DFT results

manganese nickel titanium oxide MnNiTi2O6 (R3)
functional: rigid-ion Morse (force field)
remark: not the ground state
ΔE_mix vs. R-3 NiTiO3 and R-3 MnTiO3: 3.768 meV atom⁻¹